HSE06 predicts that a Hf atom (bonded to 7 O at 1.95 to 2.48 Å; 2.5 Å from the defect's centre; 4.7 Å into the amorphous HfO2 from the SiO2/HfO2 interface nearest the channel's upper face) at an O vacancy (charge +2; 4.5 Å into the amorphous HfO2 from the SiO2/HfO2 interface nearest the channel's upper face) in a stack of HfO2 on Si(001) with an interfacial SiO2 layer (remark: one small model of the interface; includes a wider rearrangement of the stack) has a q_IAO(Hf) in the ground state of 1.51 e.

HSE06 predicts that a Hf atom (bonded to 8 O at 2.05 to 2.60 Å; 3.3 Å from the defect's centre; 1.4 Å into the monoclinic HfO2 from the interface) at an O vacancy with added N (charge +2; spin moment 1 μB; 0.3 Å into the amorphous SiO2 from the interface) in a stack of m-HfO2(001) on a-SiO2 (remark: one small model of the interface; includes a wider rearrangement of the stack; atoms move off their sites) has a q_IAO(Hf) in the ground state of 1.59 e.